Simulation summary

Q: What does HSE06+D3(BJ) give for the indium antimonide InSb [P4/nmm] (on the lattice of InBi)?
A: The computed band gap is 0.00 eV.
In experiments on unstrained InSb (ZnS type, F-43m), the band gap is 0.17 eV (298 K).

Q: What does TM give for rhombohedral perovskite LaCuO₃ (-1.5% biaxial strain in the (10-10) plane, other dimensions held)?
A: The density of states within about 0.2 eV of the Fermi level is 0.261 states/eV per atom.

Q: What does optB86b-vdW give for the rubidium lithium zinc telluride RbLiZnTe₂ [P3m1]?
A: The computed smallest direct gap is 0.696 eV.

Q: What does DFT-PBEsol give for CaPd₂PAs [I4mm]?
A: The resistivity times mean free path, ρλ (in the basal plane) is 16.20 10⁻¹⁶ Ω m², the resistivity times mean free path, ρλ (along c) is 9.920 10⁻¹⁶ Ω m², the Poisson's ratio (Hill average) is 0.340, the longitudinal speed of sound in a polycrystal is 4.914 km/s, the transverse speed of sound in a polycrystal is 2.417 km/s and the elastic Debye temperature is 312.1 K.

Task: estimate the DD-PBE0 result for AlBr₂I [P1̄].
Answer: computed smallest direct gap 5.955 eV

Task: estimate the HISS result for Cd₃GeI₈ [R3̄m] (-0.5% biaxial strain in the (0001) plane).
Answer: computed band gap 2.73 eV

Q: What does LAK give for Ti4WIr3 [I4/mmm]?
A: The density of states within about 0.2 eV of the Fermi level is 0.498 states/eV per atom.

Q: What does GFN1-xTB (tight binding) give for the indium gallium aluminum phosphide In₄GaAlP₆ [P3m1] (remark: without LO-TO splitting)?
A: The top optical phonon is 384 cm⁻¹.